At the PBEsol on HSE06 geometries level, vanadium substituting for Mg in magnesium oxide (Fm-3m) (charge +2, spin 1/2, about D4h symmetry, nucleus: V with 6 O at 1.90 to 1.99 Å, part of the defect and with the most spin) (remark: not checked against measurements) shows a quadrupole coupling constant e²qQ/h for ⁵¹V of -5.31 MHz. According to PBEsol + transition-state theory with r2SCAN vibrations, Si adatom on MoSi2(110) (C11b, Mo/Si-terminated) (unreconstructed surface) (remark: the same calculation in r2SCAN missed its lab check on pure metals' adatoms; this ideal face wouldn't be stable in equilibrium) has a base-10 logarithm of the defect diffusion coefficient (cm²/s) parallel to [-110] at 300 °C of -8.1. At the LAK with a full core hole on r2SCAN geometries level, an O atom (neighbours Ga at 1.85 Å (which has 4 O), Zn at 1.99 Å (3 O), Zn at 2.07 Å (3 O), Zn at 2.10 Å (4 O); 2.45 Å from the defect) at an O vacancy (charge 0; the missing O was bonded to 1 Ga and 3 Zn; nearest metals Ga at 1.4 Å, Zn at 1.7 Å, Zn at 1.7 Å, Zn at 2.3 Å and Zn at 3.3 Å) in amorphous phase of In-Ga-Zn-O with 1:1:2 cation stoichiometry (remark: such values missed their lab check; a learned potential made the glass) shows an O K-edge absorption onset shift relative to the same atom without the defect of -0.22 eV and a centre-of-gravity shift of the O K-edge absorption spectrum with respect to the same atom in the defect-free cell of -0.20 eV. According to LAK on r2SCAN geometries, an O atom (neighbours Ga at 1.85 Å (which has 4 O), Ga at 1.87 Å (4 O), Ga at 2.04 Å (5 O); 2.33 Å from the defect) at interstitial H (charge -1; as H on metal; nearest metals Ga at 1.5 Å, Ga at 2.7 Å, Ga at 2.9 Å, In at 3.2 Å and Ga at 3.3 Å) in amorphous oxide of In and Ga in the atomic ratio 1:5 (remark: such values missed their lab check; a learned potential made the glass; usually not the lowest form at this charge; includes a lasting rearrangement of the glass) has a ¹⁷O quadrupole coupling constant (C_Q) of 4.90 MHz and an electric-field-gradient (EFG) asymmetry η of 0.62. At the harmonic transition-state theory on RPBE//rev-vdW-DF2 level, the reaction Ti(CH3)Cl3* → TiCl3* + CH3* on Si-terminated C54-TiSi2(111) precovered with 8.8 CH3 per nm² (1.36 nm² of surface per periodic cell) (remark: the surface itself rearranges; an adsorbed state may be short-lived; it may split as it lands; the layer rearranges into a higher form than its reference, and a lower one may exist; may include a further rebuilding of the surface; only an estimate, as no saddle converged; may be too fast, as any rise to the separated fragments isn't counted; the reactant is unbound in this method, so this means little) shows a base-10 logarithm of the forward reaction rate constant in s⁻¹ at 200 °C of -26.0, a base-10 logarithm of the forward reaction rate constant in s⁻¹ at 300 °C of -19.5 and a base-10 logarithm of the forward reaction rate constant in s⁻¹ at 400 °C of -15.0. According to DFT-r2SCAN, an In atom (with a share of the trapped electrons; neighbours O at 2.15, 2.22, 2.23 and 2.39 Å; nearest metal Zn at 2.69 Å; 3.71 Å from the defect) at an O vacancy (charge 0; the missing O was bonded to 3 In and 1 Zn; nearest metals In at 2.2 Å, In at 2.3 Å, Zn at 2.4 Å, Zn at 3.2 Å and Zn at 3.2 Å) in amorphous In-Ga-Zn oxide (In:Ga:Zn = 2:1:3) (remark: such values missed their lab check, which had only other elements; a learned potential made the glass; it may ionize in a larger cell; includes a lasting rearrangement of the glass) has a ¹¹⁵In quadrupolar coupling constant C_Q of -244 MHz and an electric-field-gradient (EFG) asymmetry η of 0.72. According to ωB97M-V//r2SCAN+rVV10, the reaction BH3(g) → BH2* + H* (dissociative adsorption) at two top atoms that face each other across a trough (bare Si and bare Si) on otherwise H-terminated Si(110) (cell cross-section 1.25 nm² parallel to the surface) (remark: not checked against measurements) has a product energy referenced to the separated reactants of -2.33 eV. According to DFT-r2SCAN, a Zn atom (bonded to 5 O; 2.54 Å from the defect) at interstitial H (charge +1; as a hydroxyl; nearest metals Ga at 2.3 Å, Zn at 2.4 Å, Zn at 2.5 Å, Zn at 2.7 Å and Ga at 2.9 Å) in amorphous phase of In-Ga-Zn-O with 1:3:2 cation stoichiometry (remark: not checked against measurements; a learned potential made the glass; includes a lasting rearrangement of the glass; without the cell's charged background, about 0.2 eV higher per unit of positive charge; with the core hole its sign may differ) has an initial-state contribution to the Zn 1s binding energy shift from the average over Zn atoms in the defect-free film of 0.05 eV and an initial-state zinc 1s core-electron binding energy minus that of the same atom without the defect of 0.02 eV. At the binary-encounter-Bethe (BEB) theory on Hartree-Fock orbitals with an ωB97M-V threshold level, gaseous CrO2Br (name: bromodioxochromium) (remark: not checked against measurements; its ionization threshold is unsure) shows a total electron-impact ionization cross section Q_ion(12 eV) of 0.174 Å². At the DFT-r2SCAN level, an O atom (bonded to 1 In, 1 Ga and 1 Zn; 3.27 Å from the defect) at an O vacancy (charge +2; the missing O was bonded to 1 In and 2 Ga; nearest metals Ga at 2.1 Å, Ga at 2.3 Å, In at 3.2 Å, In at 3.4 Å and Ga at 3.5 Å) in amorphous phase of In-Ga-Zn-O with 1:2:1 cation stoichiometry (remark: such values missed their lab check; a learned potential made the glass; the structure isn't a minimum in HSE06; includes a lasting rearrangement of the glass) shows a ¹⁷O quadrupole coupling constant (C_Q) of 4.25 MHz and an electric-field-gradient (EFG) asymmetry η of 0.54. At the rev-vdW-DF2 level, SiH3CH3 on nickel-terminated δ-Ni2Si(100) (axes b < a < c) with a pre-existing CH3 coverage of 7.6 per nm² (1.05 nm² of surface per periodic cell) shows a C–H bond length in the adsorbate of 1.10 angstrom, a C–Si bond length in the adsorbate of 1.88 angstrom and a maximum Si-H bond length within the adsorbate of 1.50 angstrom. According to DFT-r2SCAN, an In atom (bonded to 5 O; 3.17 Å from the defect) at an O vacancy holding one H (charge -1; as H on metal; the missing O was bonded to 3 In and 1 Ga; nearest metals Ga at 1.6 Å, In at 1.8 Å, In at 2.3 Å, In at 2.7 Å and In at 3.4 Å) in amorphous phase of In-Ga-Zn-O with 3:1:1 cation stoichiometry (remark: not checked against measurements; a learned potential made the glass; metals trap two of the electrons, and in HSE06 such forms are almost never as stable as charge +1; without the cell's charged background, about 0.2 eV higher per unit of positive charge; with the core hole its sign may differ) has an initial-state contribution to the In 1s binding energy shift from the average over In atoms in the defect-free film of 0.04 eV and an initial-state indium 1s core-electron binding energy minus that of the same atom without the defect of 0.04 eV. According to PBEsol ΔSCF on r2SCAN+rVV10 geometries, a surface O atom (bonded to 4 Ga; 1.6 Å below the adsorbate-free surface's top heavy atom) beside reacted H2 (split into H (on Ga) and H (on O)) on pristine β-Ga2O3(010) (coverage = 0.73/nm2) (remark: its lab check passed, but had no case like this; the surface is metastable, as it has a lower form; other products may be lower) has an O 1s core-level binding energy (CLBE, from the surface's pre-adsorption vacuum level, aligned to one measured peak) of 536.83 eV and an O 1s CLS relative to the substrate component of 0.41 eV. At the rev-vdW-DF2 level, the reaction CCCC(CF2)O* → CCCC(CF)O* + F* on Al/Cu-terminated θ-CuAl2(101) shows a C-F bond length in the transition state (breaking bond) of 1.77 angstrom, a magnitude of the imaginary frequency at the transition state in the rigid-slab approximation of 97 1/cm, a Q_ads^TS (Bader, net) of -3.17 e and a ZPE difference between transition state and initial state of -0.08 eV. According to HSE06 (partly with r2SCAN force constants) + T-matrix, Cr on C's site in 4H-SiC (P63mc) (4H polytype, quasi-cubic (k) C site, charge +1, 3 unpaired electrons, Cr relaxed off the site, like an interstitial beside a vacancy) (remark: not checked against measurements; the defect's scattering is probably a little low; a charged defect's resonance can depend on the cell's size; leaves out scattering by the defect's spin or reorientation; from a small supercell, whose images affect the defect strongly) has a lowest-lying phonon scattering resonance frequency, phase-shift derived, sharp or broad of 4.5 THz. According to RPBE, the H2 adsorption complex on clean Ni(111) (adsorbed as the whole molecule, 1.20 per square nanometre) (remark: the same calculation in r2SCAN+rVV10 missed its lab check; partly dissociated, with a bond stretched by over 18%; at best metastable, as a reacted form is lower in r2SCAN+rVV10) has an energy of adsorption, negative when adsorption is favorable of -0.03 eV. According to DFT-r2SCAN, an O atom (bonded to 4 Zn; 2.76 Å from the defect) at interstitial H (charge -1; as H on metal; nearest metals In at 1.8 Å, Zn at 1.9 Å, Zn at 2.1 Å, In at 2.9 Å and In at 2.9 Å) in amorphous In-Zn oxide (In:Zn = 1:2) (remark: not checked against measurements; a learned potential made the glass; usually not the lowest form at this charge; without the cell's charged background, about 0.2 eV higher per unit of positive charge; with the core hole its sign may differ) has an initial-state contribution to the O 1s binding energy shift from the average over O atoms in the defect-free film of -0.23 eV and an initial-state oxygen 1s core-electron binding energy minus that of the same atom without the defect of 0.03 eV. According to LAK on r2SCAN geometries, an O atom (bonded to 1 In and 2 Ga; 3.51 Å from the defect) at interstitial H (charge +1; as a hydroxyl; nearest metals Zn at 2.4 Å, In at 2.7 Å, In at 2.8 Å, Zn at 2.9 Å and Ga at 3.2 Å) in amorphous In-Ga-Zn oxide (In:Ga:Zn = 1:4:1) (remark: such values missed their lab check; a learned potential made the glass) has a ¹⁷O quadrupole coupling constant (C_Q) of 4.87 MHz. According to rev-vdW-DF2//r2SCAN+rVV10, the reaction TiI* + F* + HI(g) → TiI2* + HF(g) at a top Ti atom (originally bonded to 4 O and 2 F) on fluorinated anatase TiO2 (101) slab with 10.3 F atoms per square nanometre (simulation cell with a 1.16 nm² cross-section parallel to the surface) (remark: not checked against measurements; a state may be metastable) has a ΔE_rxn for the ligand-uptake step of 0.65 eV. At the DFT-HSE06 level, Rh substituting for Zr (Rh_{Zr}) in monoclinic zirconia (P21/c) (charge +2, spin 3/2, about C1 symmetry, nucleus: Rh with 6 O at 1.83 to 2.13 Å, part of the defect and with the most spin) (remark: a lower, rearranged state exists) shows a spin density integrated over the atom's Voronoi cell of 1.139 electrons, an integrated s spin density inside the atomic PAW sphere of 0.003 electrons, a p contribution to the site's PAW-sphere spin magnetisation of -0.001 electrons, a d-orbital spin population in the atom's PAW sphere of 1.129 electrons and a Nf↑ − Nf↓ in the atom's PAW sphere of 0.001 electrons. At the LAK on r2SCAN geometries level, an O atom (bonded to 2 In and 1 Ga; 3.41 Å from the defect) at an O vacancy with one H 3.3 Å away (charge -1; as H on metal; the missing O was bonded to 1 In and 2 Ga; the metals nearest to the vacant site are In at 1.5 Å, Ga at 1.7 Å, Ga at 2.7 Å, Ga at 3.5 Å and In at 3.7 Å) in amorphous In-Ga oxide (In:Ga = 1:1) (remark: such values missed their lab check; a learned potential made the glass; metals trap two of the electrons, and in HSE06 such forms are almost never as stable as charge +1) shows a ¹⁷O quadrupole coupling constant (C_Q) of 5.06 MHz. According to PBEsol on r2SCAN geometries, interstitial In (In_{i}) diffusion in tungsten mononitride (Pm-3m) (remark: not checked against measurements) has a 3D migration barrier of 5.69 eV and a solution energy at the highest saddle point, relative to bulk In of 9.82 eV. According to ωB97X-D3(BJ), the gas-phase protolysis NiCp2 + CH3C(O)OH → Ni(CH3C(O)O)Cp + CpH has a r(Ni–C) of the reacting bond in the first reactant of 2.19 angstrom, a Mayer bond order in reactant 1 of the Ni–C bond involved in the reaction of 1.87, a Hirshfeld charge q_Ni in reactant 1 of 0.23 e, a length of the reacting H–O bond in the second reactant of 0.97 angstrom and a H–O Mayer bond order in the second reactant (reacting bond) of 0.95. At the ωB97M-V//ωB97X-D3(BJ) level, the homogeneous gas-phase reaction of the Sn(N(CH3)2)4 precursor with Si2H6 (silylated product Sn(N(CH3)2)3(SiH3), byproduct SiH3N(CH3)2) (remark: not checked against measurements) shows a ΔrH(298 K) of -69.5 kJ/mol, a reaction free energy ΔG at 100 °C and 1 bar of -82.7 kJ/mol, a reaction free energy ΔG at 200 °C and 1 bar of -86.1 kJ/mol, a reaction free energy ΔG at 300 °C and 1 bar of -89.3 kJ/mol and a reaction free energy ΔG at 400 °C and 1 bar of -92.5 kJ/mol.